Computed values

MgZnO2, (010) film, about 11 Å thick ({10-10} on the underlying hexagonal axes), with Sn for the outermost Mg by MS2 → electron affinity χ 3.50 eV
SnSi₂ (11-20) (P-3m1), 8.3 Å film, hydrogen-capped by PBE → electron affinity χ 3.48 eV
BaSrHf₂O₆ (Fm-3m) by PBE (remark: doubtful) → harmonic mean of the directional hole effective masses 1.268 m_0
digallium triselenide, (010) surface slab, about 12 Å thick by GLLB-SC → theoretical smallest valence-to-conduction band gap at the same k-point 2.487 eV
pyrochroite H2MnO2 (P-3m1), sheet, 2 layers by rev-vdW-DF2 (remark: not the ground state) → electron affinity χ 2.03 eV
AgFeAs (001) (P4/nmm), 6.1 Å film by PBEsol (remark: doubtful: it includes the strain energy of another functional's geometry) → specific surface energy 0.84 J m-2
In₂SeS, 2D slab by PBEsol+D3(BJ) (remark: doubtful) → electron affinity χ 4.35 eV
Sc₂TaNbO₈ (C2) by PBE → m_e* 2.38 m_0
TaNI (P3m1), 2D slab, 2 layers by vdW-DF-cx → cleaving energy 0.49 J m-2
TiCu₂Al (P4mm) by PBEsol (remark: doubtful: it includes the strain energy of another functional's geometry) → heat of formation -0.19 eV/atom
VGe2Sb (R3m) by PBEsol → heat of formation 0.16 eV/atom
L12 TiPt3 (Pm-3m), (111) surface, 9.0 Å film by PBEsol → specific surface energy 2.03 J m-2
rock-salt TiN (Fm-3m), (001) surface, 6.4 Å film by WC (remark: doubtful: it includes the strain energy of another functional's geometry) → specific surface energy 1.52 J m-2
CaMgTi₄O₈ (Amm2) by revPBE → density of states within about 0.4 eV of the Fermi energy 0.436 states/eV per atom, spin polarization ratio near the Fermi energy 12.89 %, largest local magnetic moment (spin contribution) 0.208 μB, alloy formation enthalpy from the Cmcm parent compounds CaTi₂O₄ and MgTi₂O₄ 9.068 meV/atom
MoSiC₂ (P-4m2) by PBE → calculated density 5.178 g/cm^3, nearest-neighbor distance averaged over all atoms 1.948 angstrom, average nearest-neighbor distance around Si (CN = 4) 1.916 angstrom, average nearest-neighbor distance around Mo (CN = 4) 2.044 angstrom
sodium iron arsenide, (100) surface slab, about 14 Å thick (on the ordered crystal's own axes) by PBEsol (remark: doubtful) → theoretical E_g 0.00 eV